Computed values

Calculations on Fe3CuSb4Te4 (Pm) with DFT-PBEsol (remark: not the ground state) yield a magnetic moment of 0.6 Bohr magnetons per atom.

Calculations on NbAg (Cmme, No. 67) with DFT (LDA) yield a density of states within about 0.4 eV of the Fermi energy of 0.676 states/eV per atom.

Calculations on InSnCu2 (P-6m2) (3 + 3 superlattice) with DFT-HSE06 yield an E_f of 0.0 eV atom⁻¹.

With HISS, we obtain for AlAg (P-6m2, No. 187) (1 + 1 superlattice) a bulk modulus B of 97 GPa.

With DFT (LDA), we obtain for BiInP2 (R3m, No. 160) a density of states within about 0.4 eV of the Fermi energy of 0.433 states/eV per atom.

Calculations on PdNi3Ge2 (P4mm, No. 99) with DFT-r2SCAN yield a density of 9.195 g cm⁻³, an average nearest-neighbor distance ⟨dNN⟩ of 2.359 Å, an a-axis length of 3.556 Å, a c-axis lattice parameter of 6.110 Å and a mean separation ⟨d⟩ between palladium and its 9 closest neighbors of 2.679 Å.

Calculations on Na2Cu2BrClI2 (P3m1) (2 + 2 superlattice) with B1WC yield a calculated electronic band gap of 2.5 eV.

Calculations on a sheet of Pb2Bi2S5 with sX-LDA yield a calculated electronic band gap of 1.1 eV.

With DFT-PBEsol, we obtain for NiPtGe4 (P2/m, No. 10) (1 + 1 superlattice) an E_f of -0.3 eV atom⁻¹.

Calculations on Sc3Ru2Co (P4/mmm, No. 123) with DFT-r2SCAN (remark: doubtful: it includes the strain energy of another functional's geometry) yield an E_f of -0.5 eV atom⁻¹.

With mBEEF, we obtain for BaLi2Ga (R-3m, No. 166) a density of states within about 0.4 eV of the Fermi energy of 0.684 states/eV per atom.

Calculations on Ti6SnPb (P-3, No. 147) (3 + 3 superlattice) with DFT-PBEsol yield a volume of 18 Å3/atom.

With PBEsol+DMFT, we obtain for CsCl-type RhIn a calculated electronic band gap of 0.0 eV.

Calculations on Sc2ZnSe (Cmcm, No. 63) with DFT-r2SCAN yield a density of 4.878 g cm⁻³, an average nearest-neighbor distance ⟨dNN⟩ of 2.680 Å, an a-axis length of 3.824 Å, a b-axis lattice constant of 21.31 Å, a c-axis lattice parameter of 3.915 Å and a mean separation ⟨d⟩ between selenium and its 6 closest neighbors of 2.749 Å.

Calculations on a 2D form of nickel(IV) oxide (two layers, parallel, O over a deeper O) with HSE06+D3 yield a calculated minimum vertical band gap of 3.007 eV and a binding energy per unit area between the two layers of 0.249 J/m².

Calculations on HfTiNi3CuGa2 (P3m1, No. 156) (1 + 1 superlattice) with DFT-PBEsol yield an E_f of -0.5 eV atom⁻¹.

Calculations on Ba2ZnHgO4 (P2/m) (1 + 1 superlattice) with RS-DDH yield a calculated electronic band gap of 4.9 eV.

With WC, we obtain for Ta3Te (Pm-3n, No. 223) (remark: doubtful: it includes the strain energy of another functional's geometry) an E_f of 0.0 eV atom⁻¹.

Calculations on LaZrCo2Si2 (P-3m1, No. 164) with DFT-PBEsol yield a density of states within about 0.4 eV of the Fermi energy of 0.814 states/eV per atom.

Calculations on Ru3AsP (P3m1, No. 156) (3 + 3 superlattice) with DFT-r2SCAN yield a density of 9.356 g cm⁻³, an average nearest-neighbor distance ⟨dNN⟩ of 2.368 Å, an a-axis length of 3.874 Å, a c-axis lattice parameter of 16.76 Å, a mean separation ⟨d⟩ between phosphorus and its 7 closest neighbors of 2.420 Å and a mean separation ⟨d⟩ between arsenic and its 7 closest neighbors of 2.468 Å.

With WC, we obtain for ordered Mg0.5Zn0.5S (P3m1, No. 156) (1 + 1 superlattice) a bulk modulus B of 64 GPa.

Calculations on BaMgBiH (P4/nmm) with PET-OMat-S (machine-learned potential) yield an E_f of -0.6 eV atom⁻¹.

Calculations on ordered IrSn0.5Ge0.5 (Pmma, No. 51) (1 + 1 superlattice) with DFT (LDA) yield a density of states within about 0.4 eV of the Fermi energy of 0.402 states/eV per atom.

With TPSS, we obtain for Zr2WGe2 (P4/mbm) (remark: doubtful: it includes the strain energy of another functional's geometry) an E_f of -0.7 eV atom⁻¹.